Simulation summary

LC-ωPBE-D3(BJ)/SMD//B3LYP-D4 with no outer waters run on aqueous [WOF2(OH)(H2O)2] + H⁺ + e⁻ ⇌ [WF2(OH)2(H2O)2] (remark: the same calculation in ωB97M-V/SMD missed its lab check; the method's mean absolute error on like measurements is 0.44 V) finished: standard reduction potential vs SHE = -0.66 V
r²SCAN run on amorphous multicomponent oxide with In, Ga and Zn cations in a mole ratio of 1:1:4, O atom (bonded to 1 In and 3 Zn; to 1 In and 2 Zn without the defect; 2.78 Å from the defect) at interstitial H (charge -1; as a hydroxyl; nearest metals Ga at 2.5 Å, Zn at 2.6 Å, Zn at 2.6 Å, Zn at 2.9 Å and Ga at 2.9 Å) (remark: not checked against measurements; a learned potential made the glass; it may ionize in a larger cell; metals trap two of the electrons, and in HSE06 such forms are almost never as stable as charge +1; without the cell's charged background, about 0.2 eV higher per unit of positive charge; with the core hole its sign may differ) finished: initial-state O 1s binding-energy shift (relative to its element's mean in the defect-free film) = -0.19 eV, initial-state O 1s binding-energy shift (relative to the same atom without the defect) = -0.14 eV